Simulation summary

regular silicon–oxygen bond near the interface of SiO₂ on Si₀.₅Ge₀.₅(001) strained to silicon, 0.8 Å into the amorphous SiO2 from interface 1, total charge 0, reaction: among the atoms of Si-O + H2O, a step that breaks O-H and forms Si-O, Si-O and O-H by HSE06 (remark: one path at one site in one model; not checked against measurements) → energy of the final state relative to the initial state 1.32 eV
Ga dangling bond back-bonded to three N atoms near the interface of SiO₂ on the polar faces of Al₀.₂₅Ga₀.₇₅N, 0.6 Å into the Al0.25Ga0.75N from interface 1, the metal face, (0001), of Al0.25Ga0.75N against SiO2, total charge 0, reaction: among the atoms of Ga-H + H2O, a step that breaks Ga-H and O-H and forms Ga-O and H-H by RPBE (remark: one path at one site in one model; not checked against measurements) → energy of the final state relative to the initial state 0.75 eV
threefold-coordinated As with a dangling bond (bonded to one Al, one Ga and one In) near the interface of Al₂O₃ on As-terminated (001) In₀.₅Ga₀.₅As, 1.0 Å into the In0.5Ga0.5As from interface 2, the lower As-terminated (001) face of In0.5Ga0.5As against Al2O3, total charge 0, reaction: As• + H2S → As-SH + H by HISS (remark: one path at one site in one model; the released atom ends up bonded, not free; an end point may not be fully relaxed; the end is hardly a minimum; the path dips below its start; not checked against measurements) → energy of the final state relative to the initial state -0.13 eV
a regular Si-O bond near the interface of HfO2/SiO2 on Si(110), 1.0 Å into the amorphous SiO2 from interface 1, the upper (110) face of Si against SiO2, total charge 0, reaction: among the atoms of Si-O + H2O, a step that breaks O-H and forms O-H, O-Hf and Si-O by RPBE (remark: one path at one site in one model; may include a change elsewhere in the stack; not checked against measurements) → energy of the final state relative to the initial state 0.39 eV